Calculated properties

TaNbC (P2/m), under +1% of biaxial strain in the (001) plane ({10-10} on the underlying hexagonal axes) | PBEsol | electronic DOS in a window of about ±0.4 eV centered on the Fermi energy 0.388 states/eV per atom
monoclinic W5Mo2 (C2/m) | EAM (force field) (remark: without LO-TO splitting) | highest-frequency Γ mode without LO–TO splitting 260 cm^-1
monoclinic W2MoS3Se3 (Cm), two-dimensional crystal, 1 layer | HSE06@PBE | calculated band gap Eg 2.31 eV
orthorhombic In3PAs2(110) slab (C222_1), 11.4 Å film | PBEsol | E_vac − E_CBM 4.00 eV
monoclinic InGa3As3Sb(010) slab (Cm), 10.4 Å film | HSE06+D3(BJ)-ATM | IP 5.20 eV
CrB-type vanadium monoboride(001) slab (Cmcm), 10.4 Å film | LDA | work function 4.32 eV
tetragonal Pd5CdSe (P4/mmm), neutral Va_Pd center (12-fold site), 28-atom cell | r²SCAN | electronic DOS in a window of about ±0.4 eV centered on the Fermi energy 0.384 states/eV per atom
tetragonal HfZrSiGeO8 (I-4m2) | SevenNet-0 (machine-learned potential) | atomic volume 11.6 Å^3/atom
monoclinic SnGeSc2Te5 (Cm) | r²SCAN (remark: doubtful: it includes the strain energy of another functional's geometry) | heat of formation -0.81 eV per atom
GeSb2S2Te2, neutral S_Te center (next to 3 Sb) in a sheet, 28-atom cell, from the pure elements | PET-OMat-S (machine-learned potential) | formation enthalpy -0.23 eV
orthorhombic ordered PtGe0.5Si0.5(010) slab (Pmn2_1), 11.6 Å film | rSCAN (remark: doubtful: it includes the strain energy of another functional's geometry) | surface energy per unit area 1.32 J/m^2
rocksalt cesium chloride(001) slab (Fm-3m), 6.9 Å film | HSE06@PBE | IP 6.77 eV [experiment: CsCl (Pm-3m): ionisation energy 7.71 eV (photoelectric threshold)]